DFT results

compound & space group & case & functional & remark & result \\
\hline
BaAg2 & P6/mmm & r2SCAN structure & LAK & - & a-axis ρ₀λ figure of merit in the constant-mean-free-path approximation 20.1 ×10⁻¹⁶ Ω m²; (ρ₀λ)_c, constant mean free path 32.1 ×10⁻¹⁶ Ω m²; resistivity scaling figure of merit ρλ (constant-λ approximation, from orientation-averaged σ) 23.0 ×10⁻¹⁶ Ω m² \\
GaY$_3$C & Pm$\bar{3}$m, No. 221 & r2SCAN-relaxed structure & DFT-HSE06 & its Fermi surface is small, so slight doping could change this greatly & resistivity–mean free path product, constant-λ approximation 273 ×10⁻¹⁶ Ω m² \\
AlYSi & Cmcm, No. 63 & at the r2SCAN equilibrium geometry, lattice constants ordered a < c < b & DFT-HSE06 & - & a-axis ρ₀λ figure of merit in the constant-mean-free-path approximation 13.2 ×10⁻¹⁶ Ω m²; ρλ along the b axis at constant λ 33.8 ×10⁻¹⁶ Ω m²; (ρ₀λ)_c, constant mean free path 21.0 ×10⁻¹⁶ Ω m²; resistivity scaling figure of merit ρλ (constant-λ approximation, from orientation-averaged σ) 19.6 ×10⁻¹⁶ Ω m² \\
PdCu4 & P42/m & r2SCAN structure & r²SCAN with spin–orbit coupling & - & a-axis ρ₀λ figure of merit in the constant-mean-free-path approximation 10.7 ×10⁻¹⁶ Ω m²; (ρ₀λ)_c, constant mean free path 8.76 ×10⁻¹⁶ Ω m²; resistivity scaling figure of merit ρλ (constant-λ approximation, from orientation-averaged σ) 9.95 ×10⁻¹⁶ Ω m² \\
η-Sn$_4$Au & Ccce, No. 68 & r²SCAN meta-GGA geometry, axes labelled b, a, c from longest to shortest & LAK & - & a-axis ρ₀λ figure of merit in the constant-mean-free-path approximation 13.6 ×10⁻¹⁶ Ω m²; ρλ along the b axis at constant λ 16.2 ×10⁻¹⁶ Ω m²; (ρ₀λ)_c, constant mean free path 16.3 ×10⁻¹⁶ Ω m²; resistivity scaling figure of merit ρλ (constant-λ approximation, from orientation-averaged σ) 15.2 ×10⁻¹⁶ Ω m² \\
L10 RhV & - & r2SCAN-relaxed structure & DFT-PBEsol & the lattice has imaginary phonons at 295 K in one or more functionals & a-axis ρ₀λ figure of merit in the constant-mean-free-path approximation 4.90 ×10⁻¹⁶ Ω m²; (ρ₀λ)_c, constant mean free path 5.67 ×10⁻¹⁶ Ω m²; resistivity scaling figure of merit ρλ (constant-λ approximation, from orientation-averaged σ) 5.13 ×10⁻¹⁶ Ω m² \\
rock-salt ScBi & Fm-3m & r2SCAN structure & DFT-r2SCAN & without dispersion, so weakly bound layers or chains may lie too far apart & resistivity–mean free path product, constant-λ approximation 53.5 ×10⁻¹⁶ Ω m² \\
rutile-type OsO$_2$ & - & r2SCAN-relaxed structure & DFT-PBEsol & - & a-axis ρ₀λ figure of merit in the constant-mean-free-path approximation 14.8 ×10⁻¹⁶ Ω m²; (ρ₀λ)_c, constant mean free path 16.1 ×10⁻¹⁶ Ω m²; resistivity scaling figure of merit ρλ (constant-λ approximation, from orientation-averaged σ) 15.2 ×10⁻¹⁶ Ω m² \\
YGa2 & P6/mmm & r2SCAN structure & DFT-PBEsol & the lattice has imaginary phonons at 295 K in one or more functionals & a-axis ρ₀λ figure of merit in the constant-mean-free-path approximation 13.7 ×10⁻¹⁶ Ω m²; (ρ₀λ)_c, constant mean free path 17.4 ×10⁻¹⁶ Ω m²; resistivity scaling figure of merit ρλ (constant-λ approximation, from orientation-averaged σ) 14.8 ×10⁻¹⁶ Ω m² \\
Ni$_6$Si$_2$B & P$\bar{6}$2m, No. 189 & r2SCAN-relaxed structure & DFT-PBEsol & - & a-axis ρ₀λ figure of merit in the constant-mean-free-path approximation 15.2 ×10⁻¹⁶ Ω m²; (ρ₀λ)_c, constant mean free path 7.49 ×10⁻¹⁶ Ω m²; resistivity scaling figure of merit ρλ (constant-λ approximation, from orientation-averaged σ) 11.3 ×10⁻¹⁶ Ω m² \\
1T-Ta$_2$CS$_2$ & P$\bar{3}$m1, No. 164 & r2SCAN-relaxed structure & DFT-PBEsol & without dispersion, so weakly bound layers or chains may lie too far apart & a-axis ρ₀λ figure of merit in the constant-mean-free-path approximation 14.1 ×10⁻¹⁶ Ω m²; (ρ₀λ)_c, constant mean free path 386 ×10⁻¹⁶ Ω m²; resistivity scaling figure of merit ρλ (constant-λ approximation, from orientation-averaged σ) 20.8 ×10⁻¹⁶ Ω m² \\
α-WB & I41/amd & r2SCAN structure & DFT-HSE06 & - & a-axis ρ₀λ figure of merit in the constant-mean-free-path approximation 9.31 ×10⁻¹⁶ Ω m²; (ρ₀λ)_c, constant mean free path 15.1 ×10⁻¹⁶ Ω m²; resistivity scaling figure of merit ρλ (constant-λ approximation, from orientation-averaged σ) 10.7 ×10⁻¹⁶ Ω m² \\